Computed values

* AgAl2O3I (space group Cm): r2SCAN meta-GGA lowest ω_opt(Γ) (< 0 if imaginary) 39.34 cm^-1
* kesterite Cu2Se4SnZn (space group #82), -0.5% biaxial strain in the (100) plane: PET-OMat-S (machine-learned potential) lowest ω_opt(Γ) (< 0 if imaginary) 56.50 cm^-1
* AlIr2YZr (space group #119), -2.4% uniaxial strain along [001]: HSE06 hybrid DFT lowest ω_opt(Γ) (< 0 if imaginary) 85.20 cm^-1
* AlB2-type B2V (space group #191), +3% uniaxial strain along [0001], other dimensions held: HSE06 hybrid DFT lowest ω_opt(Γ) (< 0 if imaginary) 464.1 cm^-1
* Al2In2NP3 (space group #156): PET-MAD-S 1.6 (machine-learned potential) lowest ω_opt(Γ) (< 0 if imaginary) 63.58 cm^-1
* Hf5Pd3 (space group #123): HSE06 hybrid DFT lowest ω_opt(Γ) (< 0 if imaginary) 39.73 cm^-1
* GaZr2 (space group #140): DFT (PBEsol) lowest ω_opt(Γ) (< 0 if imaginary) 85.07 cm^-1
* O3W (space group #113): PET-OMat-S (machine-learned potential) (remark: doubtful) lowest ω_opt(Γ) (< 0 if imaginary) -31.13 cm^-1
* Co4HfNbSi4 (space group Cmmm), +2.4% uniaxial strain along [100]: DFT (PBEsol) lowest ω_opt(Γ) (< 0 if imaginary) 112.2 cm^-1
* AsCd2I (space group #122), at 1 GPa: DFT (PBEsol) lowest ω_opt(Γ) (< 0 if imaginary) 24.79 cm^-1
* Ba4FIN2 (space group #166): DFT (PBEsol) lowest ω_opt(Γ) (< 0 if imaginary) 21.48 cm^-1
* BrCsI2 (space group #166): PET-MAD-S 1.6 (machine-learned potential) lowest ω_opt(Γ) (< 0 if imaginary) 40.34 cm^-1
* YCu3As2 (space group P-3m1), on the lattice of YCu3P2: DFT (PBEsol) lowest ω_opt(Γ) (< 0 if imaginary) 114.2 cm^-1
* CCl4 (space group I-42m): vdW-DF-cx lowest ω_opt(Γ) (< 0 if imaginary) 45.27 cm^-1
* CoNiGeSi3 (space group R3m), +1.6% uniaxial strain along [0001]: DFT (PBEsol) lowest ω_opt(Γ) (< 0 if imaginary) 104.9 cm^-1
* Ga4AlN2P3 (space group R3m): PET-MAD-S 1.6 (machine-learned potential) lowest ω_opt(Γ) (< 0 if imaginary) 64.30 cm^-1